Calculated properties

## C6H8N2O2 (P21/c), -1.2% biaxial strain in the (001) plane
r²SCAN+D3(BJ) results
calculated direct band gap: 2.490 eV

## InGa6P7 (I-4m2), +2% biaxial strain in the (110) plane
TM results
calculated direct band gap: 1.414 eV

## PbTeO3 (P21/c)
DD-r²SCANH results
calculated direct band gap: 4.566 eV

## rhombohedral GaCdAsSe (R3m, no. 160)
M06-SX results
calculated direct band gap: 1.093 eV